Simulation summary

Ta3ZnC2 (P63/mmc) by DFT (r2SCAN) -> R at λ = 450 nm 50 %, R at λ = 550 nm 58 %, R at λ = 633 nm 58 %, R at λ = 650 nm 57 %
Sr3LaFe4O12 (Im-3m) by r²SCAN+U -> lightness in the CIE L*a*b* color space 50, a* value 0.00, CIE b* -12, CIE 1976 a,b chroma 12
ScIr2Sn2 (Pmmn) by DFT (r2SCAN) -> DOS at EF with SOC 0.28 per eV per atom
Sc3IrIn2Al3 (P-62m) by DFT (r2SCAN) -> Ir–Al nearest-neighbor distance 2.62 Å, In–Al nearest-neighbor distance 2.76 Å, Sc–Ir nearest-neighbor distance 2.76 Å
UCl3F (C2/m) by r²SCAN+rVV10 -> U–F nearest-neighbor distance 2.16 Å, U–Cl nearest-neighbor distance 2.63 Å
YBS3O12 (C2/c) by hybrid DFT (HSE06) -> calculated electronic band gap 7.6 eV
Zr3AgN (Cmcm) by DFT (r2SCAN) -> enthalpy of formation -0.9 eV atom⁻¹
Ba3Ta2Se9 (P21/c) by r²SCAN+rVV10 -> average QTAIM charge of Ba 1.50 e, average QTAIM charge of Ta 1.88 e, average QTAIM charge of Se -0.92 e
Na2SnBr6 (P-31m) by r²SCAN+rVV10 shifted to the HSE06 gap -> photon energy hν at the 1 per micron onset of direct absorption 3.02 eV, calculated offset of the absorption onset above the band gap 0.08 eV, photon energy hν at the 10 per micron onset of direct absorption 3.67 eV, α_dir(589 nm) 0.00 per μm, ideal solar cell efficiency for a 0.5 μm thick absorber with direct absorption only 4.3 %
TiRhIrZn (F-43m) by DFT (r2SCAN) -> volume-specific absorption cross-section σ_abs/V of a small sphere in H₂O (400–700 nm) 9.4 μm²/μm³, volume-specific absorption cross-section σ_abs/V of a small sphere in H₂O (700–1350 nm) 3.5 μm²/μm³
BaPdGe2 (Cmcm) by DFT (r2SCAN) -> lightness in the CIE L*a*b* color space 72, a* value 3, CIE b* 6, CIE 1976 a,b chroma 7
MgCoAl4 (Pmma) by DFT (r2SCAN) -> incompressibility 94 GPa
C16H16O6 (P-1) by r²SCAN+rVV10 -> enthalpy of formation -0.3 eV atom⁻¹
Ca2CuAl2 (Immm) by DFT (r2SCAN) -> elastic tensor component C44 24.8 GPa, elastic tensor component C55 19.0 GPa, elastic tensor component C66 58.8 GPa
LaMg2Ga2 (I4/mmm) by DFT (r2SCAN) -> modulus of rigidity 45.3 GPa, Young's modulus of elasticity 108 GPa, Poisson ratio 0.19, theoretical density 4.74 g cm⁻³, bulk modulus 59.0 GPa, elastic anisotropy index Aᵁ 0.19
Gd3BiRh4O14 (R-3m) by DFT (r2SCAN) -> Bi quadrupolar coupling magnitude 85.1 MHz, maximum bismuth nuclear quadrupole resonance (NQR) frequency 14.2 MHz
ErNiAl4 (Cmcm) by DFT (r2SCAN) -> interband contribution to ε2 at 3 eV 19, interband contribution to ε2 at 5 eV 8.0
ZrIrAl5 (P4/mmm) by DFT (r2SCAN) -> bandgap calculated with spin–orbit coupling (SOC) 0.00 eV
Li2SrGeSe4 (I-42m) by r²SCAN shifted to the HSE06 gap -> calculated offset of the absorption onset above the band gap 1.11 eV, photon energy hν at the 10 per micron onset of direct absorption 3.78 eV, α_dir(589 nm) 0.00 per μm, ideal solar cell efficiency for a 0.5 μm thick absorber with direct absorption only 2.6 %
C4H6ClN3O4 (P21/c) by r²SCAN+rVV10 -> enthalpy of formation -0.2 eV atom⁻¹
La2Ru2Sn2N (C2/m) by DFT (r2SCAN) -> Ru–N nearest-neighbor distance 1.87 Å, Ru–Sn nearest-neighbor distance 2.66 Å, La–N nearest-neighbor distance 2.77 Å
ZrPd4Sn (Cmmm) by DFT (r2SCAN) -> interband contribution to ε2 at 0.5 eV 35, interband contribution to ε2 at 0.75 eV 34, interband contribution to ε2 at 1 eV 22, interband contribution to ε2 at 1.25 eV 13, interband contribution to ε2 at 1.5 eV 12, interband contribution to ε2 at 2 eV 17
Sr4Fe3O10 (P-1) by hybrid DFT (HSE06) -> largest magnitude of the magnetisation integrated over one Fe-centred atomic sphere 3.37 μ_B, largest magnitude of the magnetisation integrated over one O-centred atomic sphere 0.13 μ_B
Ce3N4 (R-3m) by r²SCAN + spin-orbit coupling -> spin splitting of the valence band 0.00 meV, α (VB spin splitting) 0.00 eV Å, conduction band spin-splitting energy 0.00 meV, spin-splitting parameter α of the conduction band 0.00 eV Å
Sc4P3 (I-43d) by DFT (r2SCAN) -> enthalpy of formation -1.5 eV atom⁻¹
Ti4WIn3 (P4/mmm) by DFT (r2SCAN) -> Ti–W nearest-neighbor distance 2.69 Å, Ti–In nearest-neighbor distance 2.95 Å
CaCoRu2B2 (Cmmm) by DFT (r2SCAN) -> (ρλ)_max (worst transport axis) 22.0 ×10⁻¹⁶ Ω m²
Ba2Zn6Sn3 (P-62m) by DFT (r2SCAN) -> unscreened intraband plasma energy 2.63 eV, smallest principal value of unscreened ħω_p 1.91 eV, lowest plasmon energy 11.31 eV, interband absorption onset energy 0.38 eV, solar energy absorption of an opaque layer 46 %, luminous transmittance of a 10 nm thick film 15 %
RbKFeO3 (P-1) by hybrid DFT (HSE06) -> calculated direct band gap 2.49 eV
Na2Mn2VSe4 (C2/m) by DFT (r2SCAN) -> distance to the convex hull 33 meV/atom, E_coh per atom 3.69 eV atom⁻¹, theoretical density 4.42 g cm⁻³
vlasovite (Na2ZrSi4O11) (C2/c) by r²SCAN shifted to the HSE06 gap -> long-wavelength refractive index 1.60, optical dielectric constant 2.55, 589 nm refractive index 1.61, long-wavelength birefringence 0.019, birefringence Δn at 589 nm 0.021, Abbe value 59; vs measured: refractive index 1.623 (monoclinic, at 589 nm), size of the birefringence 0.02 (vlasovite)
Sc3CrO6 (R-3) by r²SCAN+U -> bulk/shear modulus ratio 2.20, compressional wave velocity 8.62 km s⁻¹, transverse sound velocity 4.59 km s⁻¹, average acoustic velocity 5.13 km s⁻¹, Debye temp. 679 K, minimum lattice thermal conductivity 2.0 W m⁻¹ K⁻¹